Simulation summary

We ran ωB97M-V/SMD//B3LYP-D4 on the fourth transition state in the aqueous cleavage of the Si-N bond of Si(NH2)2(OH)-N(SiH3)2 (a cluster model of silicon nitride) by H3PO4 with H3O⁺ (3 further explicit waters, etchant at 1 mol/L, its parts already together, associative path; at this point: H transfer) and found that its Si-N Wiberg bond order (bond to the leaving group) is 0.54, its intrinsic atomic orbital charge on the central Si is 1.75 e and its intrinsic atomic orbital charge on the leaving N is -1.22 e.
We ran ωB97M-V/SMD//B3LYP-D4 on the first transition state in the aqueous cleavage of the Si-N bond of Si(NH2)2(OH)-N(SiH3)2 (a cluster model of silicon nitride) by H2PO4⁻ (3 further explicit waters, etchant at 1 mol/L, associative path; at this point: Si-O forms) and found that its Si-N Wiberg bond order (bond to the leaving group) is 0.73, its intrinsic atomic orbital charge on the central Si is 1.78 e, its intrinsic atomic orbital charge on the leaving N is -1.34 e and its Si-O Wiberg bond order (forming bond) is 0.16.
When the second transition state for Si-N bond cleavage in the silicon nitride cluster model SiF3-NHSiF3 by HF in water (3 further explicit waters, etchant at 1 mol/L, associative path; at this point: Si-O forms) is calculated with ωB97M-V/SMD//B3LYP-D4, the Si-N Wiberg bond order (bond to the leaving group) is 0.69, the intrinsic atomic orbital charge on the central Si is 2.00 e, the intrinsic atomic orbital charge on the leaving N is -1.22 e and the Si-O Wiberg bond order (forming bond) is 0.08.
We ran ωB97M-V/SMD//B3LYP-D4 on the fourth transition state in the aqueous cleavage of the Si-N bond of Si(NH2)3-NHBH2 (a cluster model of SiBN) by water (helped by H3PO4) (3 further explicit waters, etchant at 1 mol/L, associative path; at this point: Si-O forms and H transfer) and found that its Si-N Wiberg bond order (bond to the leaving group) is 0.73, its intrinsic atomic orbital charge on the central Si is 1.78 e, its intrinsic atomic orbital charge on the leaving N is -0.95 e and its Si-O Wiberg bond order (forming bond) is 0.07.